When Ir(O) Σ11 (113)/[1$\bar{1}$0] symmetric tilt grain boundary, fcc Ir host with O at the boundary (Γ = 1/0.86 atoms/nm²) is calculated with PBEsol (remark: only its sign in r2SCAN was checked against measurements), the Rice-Wang strengthening energy per solute atom (positive = strengthening, negative = embrittling), solute left at its as-cleaved site is -2.47 eV.
When interstitially incorporated Sn in amorphous Cu$_{50}$Ta$_{50}$ (optimized from starting points in the largest free-volume pockets, avg. over sites) is calculated with RPBE on r2SCAN geometries (remark: not checked against measurements; a learned potential made the glass; other atoms move most in some hops), the solution energy at the saddle point of the lowest-barrier hop, relative to bulk Sn is 1.72 eV.
We ran PBE0-D3(BJ)//ωB97X-D3(BJ) on gaseous AgCl(C2H4) (name: chloro(ethylene)silver) (remark: not checked against measurements) and found that its vertical ionisation energy (VIE) is 9.44 eV, its adiabatic ionization energy is 9.40 eV, its EA (vertical) is 0.19 eV, its adiabatic electron affinity EA_ad is 0.78 eV and its E(neutral) − E(anion) at the anion's equilibrium geometry is 1.61 eV.
When a gain peak (mostly the umbrella of CH3 bonded to In) in the infrared difference spectrum (after less before, reacting groups only, field normal to the surface, 20 cm-1 line width) of the step O-H* + InMe3 → O-InMe2* + CH4 on alpha-cristobalite SiO$_2$ (101) surface carrying 4.9 × 10¹⁴ single silanols/cm² (A$_{cell}$ = 1.6 nm²) is calculated with r2SCAN+rVV10 (remark: such values missed their lab check in r2SCAN+rVV10; the product may have lower forms), the harmonic frequency is 1190 cm-1.
When Sn$_{\mathrm{C}}$ in 4H-SiC (#186) (polytype 4H, site C_h, q = +2, N$_{def}$ = 1E20 cm^-3, carrier scattering excluded, direction-averaged) is calculated with PBEsol (partly with r2SCAN force constants) + T-matrix and Boltzmann transport (remark: the same calculation in r2SCAN missed its lab check on dopants that give free carriers; the defect's scattering is probably a little low; rough, as its electronic state depends on the k-points; the force constants are rough; sensitive to a small gap between the defect's levels), the lattice thermal conductivity at 300 K with defect scattering from force-constant changes only is 130 W/(m·K).
When an ordered monolayer of the phosphonic acid C2H7O3P (R-PO(OH)2 → RPO3H* + ½ H2, R = ethyl) on bare Co(0001) substrate (Γ = 3.17 molecules nm⁻², 1/cell) is calculated with r2SCAN+rVV10 on rev-vdW-DF2 geometries (remark: not checked against measurements), the monolayer formation energy per molecule from the uncoated substrate and the vapor (negative values favorable) is -1.84 eV and the bare-substrate work function is 5.10 eV.
When an O atom (in C5O5W; bonded to C, and to Ru of the surface; one of 2 alike) of reacted W(CO)6 (split into C5O5W (on Ru) and CO (on Ru)) on Ru(0001) slab with an ordered (2×2) overlayer of O adatoms in threefold hcp positions (¼ monolayer) (coverage = 0.99/nm2) is calculated with PBEsol ΔSCF on r2SCAN+rVV10 geometries (remark: its lab check passed, but had no case like this; other products may be lower), the oxygen 1s electron binding energy below the Fermi level after calibration against a single experimental peak is 531.47 eV.
When an ordered monolayer of the thiol C11H24OS (R-SH → RS* + ½ H2, R = 11-hydroxyundecyl) on bare Cu(111) is calculated with optB88-vdW on rev-vdW-DF2 geometries (remark: not checked against measurements; without the metal adatoms that real thiolates bind; a small difference, which magnifies errors), the reaction energy per additional molecule as coverage goes from 3.64 to 4.55 nm⁻² (negative if favourable) is -2.4 eV and the reaction energy per additional molecule as coverage goes from 4.55 to 5.21 nm⁻² (negative if favourable) is -2.7 eV.
When an O atom (bonded to 1 In and 3 Zn; 3.46 Å from the defect) at an O vacancy holding one H (charge -1; as H on metal; the missing O was bonded to 2 In and 2 Zn; nearest metals Zn at 1.8 Å, In at 2.0 Å, Zn at 2.3 Å, In at 2.7 Å and In at 3.7 Å) in amorphous In-Ga-Zn-O (In:Ga:Zn = 5:1:6) is calculated with LAK on r2SCAN geometries (remark: such values missed their lab check; a learned potential made the glass; it may ionize in a larger cell; metals trap two of the electrons, and in HSE06 such forms are almost never as stable as charge +1), the NQCC C_Q for ¹⁷O is 2.87 MHz.
We ran ωB97M-V//ωB97X-D3(BJ) on the ionizing collision of an electron with a free NBr$_3$ molecule producing NBr$_2$ + Br⁺ + 2e (remark: not checked against measurements) and found that its thermochemical onset at 0 K is 12.82 eV.
We ran r2SCAN+rVV10//rev-vdW-DF2 on OH_ads → H_ads + O_ads on the (111) surface of nickel (remark: the same calculation in rev-vdW-DF2 missed its lab check) and found that its activation energy from the adsorbed reactant is 1.27 eV.
When the reaction SiI3OC(CH3)(CHC(CH3)(O))* → acac* + SiI3* on Si-terminated IrSi(011) (axes b < a < c) (acac: acetylacetonate) is calculated with optB88-vdW//rev-vdW-DF2 (remark: the same calculation in rev-vdW-DF2 missed its lab check; a lower, chelated state may have been missed; only an estimate, as no saddle converged; further bonds break past the saddle), the activation energy from the adsorbed reactant is 0.82 eV.
We ran RPBE on r2SCAN geometries on Cu diffusion by exchange with a vacancy in Ta$_2$AlC (#194) (Al-site substitutional–vacancy pair, vacancy also on the Al site) (remark: the same calculation in r2SCAN missed its lab check) and found that its extrinsic diffusion activation energy (fixed vacancy concentration) is 0.77 eV.
When diffusion of interstitial Ti in Ge (path: the lowest for long-range travel, charge +1) is calculated with r2SCAN (remark: this method missed its lab check), the activation volume for migration (positive when the barrier increases with pressure) is 11.0 Å³, the minimum ∂E$_m$/∂ε$_{biax}$ over orientations, (001) plane, tensile strain positive is -66 meV/%, the dE_m/dε for in-plane biaxial strain, (001) plane (ε > 0 in tension, max. over orientations) is -60 meV/%, the (∂E$_m$/∂ε)_min over orientations, uniaxial stress along [110], tension positive is -53 meV/% and the max. dE_m/dε over orientations (uniaxial stress ∥ [110], tensile ε > 0) is -6 meV/%.
When the gas-phase dissociative ionization e⁻ + TiH2Cl2 → TiHCl2⁺ + H + 2 e⁻ is calculated with r2SCAN-D4//ωB97X-D3(BJ) (remark: not checked against measurements; a ground state's spin is unsure), the thermochemical onset at 0 K is 10.78 eV.
When V$_{\mathrm{O}}$ in ZnO (charge +1, spin 1/2, about C3v symmetry, nucleus: Zn with 3 O at 1.92 Å, 3.41 Å from the atom with the most spin) is calculated with PBEsol on HSE06 geometries (remark: this charge is never the stable one; the isotropic part lacks core polarization), the a$_{iso}$(⁶⁷Zn) is 37.9 MHz and the ⁶⁷Zn anisotropic hyperfine constant b (A∥ = a + 2b) is 4.00 MHz.
When As substituting for Si at the tetragonal MoSi$_2$(110)/Ta-terminated WC-type TaN(0001) coincidence interface (1 solute per 0.71 nm², 4:9 surface unit cell match, twist angle 0.1°, TaN strain 2.8% and 2.5%) is calculated with RPBE (remark: the same calculation in r2SCAN missed its lab check; an idealized interface, with no sites tried inside the TaN; the conductor would break within itself first), the free-surface minus interface segregation energy per solute atom (Rice-Wang, negative = embrittling), with the solute on the TaN fracture surface is -2.39 eV.
We ran r2SCAN on r2SCAN+rVV10 geometries on the reaction Si-O + NH3 → Si-NH2 + H-O of one molecule with one Si-O bond in organosilicate glass (SiCOH) with CH2 as a quarter of its bridges (modelled as Si32C16O48H32) (at the bond with the lowest transition state found) (remark: barely checked against measurements; the glass is a bond-switching model; probably about 0.2 eV too low, to judge by coupled cluster on molecules) and found that its activation barrier ΔE‡ referenced to the molecule's most stable precursor state at the bond is 1.40 eV.
We ran r2SCAN+rVV10 on a rearranged form of amorphous Si3N4 with F and NH, after replacing 1.7 N per nm² by 3 F each (A = 1.16 nm² per surface cell) (remark: a rebuilt layer, which a real surface needn't reach; one patch of a glass that a learned potential made) and found that its vacuum level shift relative to the unmodified surface, referenced to the electrostatic potential deep in the slab is 0.01 eV.
When the gas-phase reaction V(NtBu)(NEt2)3 → V(NtBu)(NEt2)2 + NEt2 is calculated with ωB97M(2)//PBE0-D3(BJ) (remark: not checked against measurements; far from the other functionals), the DH_298 (bond dissociation enthalpy) is 321.1 kJ mol⁻¹.
When AlBrCl adsorbed on Al-terminated γ-TiAl(110) is calculated with optB88-vdW//rev-vdW-DF2 (remark: the same calculation in rev-vdW-DF2 missed its lab check), the E$_{form}$ using solid Al and HBr, HCl and H$_2$ gases as references is -3.76 eV.
When C_i near the SiO$_2$/4H-SiC(1$\bar{1}$00) interface (0.9 Å into the 4H-SiC from interface 1, bonded to 3 C at charge +2, bonded to 3 C + 1 Si at charge -4) is calculated with r2SCAN (remark: one site in one model; includes a wider rearrangement of the stack; the defect moves or rebonds away from this site; not converged with the cell's size; an unsure charge correction; the same calculation in HSE06 missed its lab check), the U_eff (q = -1) is -1.60 eV, the U_eff (q = -2) is 1.38 eV and the U_eff (q = -3) is 0.50 eV.
When the gas-phase dissociative electron attachment e⁻ + Ge(OEt) → Ge + OEt⁻ is calculated with r2SCAN-D4//ωB97X-D3(BJ) (remark: not checked against measurements; an atom's spin-orbit lowering may be too small), the thermochemical onset at 0 K is 2.09 eV.
When the (103) facet of ZrAl$_3$ (#139) (outer planes as cut: Al/Zr/Al/Zr at depths of 0.0/0.4/0.8/1.3 Å, axes: 4.0 × 4.0 × 17.3 Å) is calculated with rev-vdW-DF2 (remark: not checked against measurements), the electron work function is 4.08 eV. Experiment gives ZrAl3 (phase not stated) a work function of 3.31 eV (1400 K, approximate).